| Compound | Space group | System | Theory | Work function Φ [eV] |
|---|---|---|---|---|
| BaSr₃Zn₂ (110) | P4mm, tetragonal | film 11.1 angstroms in thickness | HSE06 | 2.65 |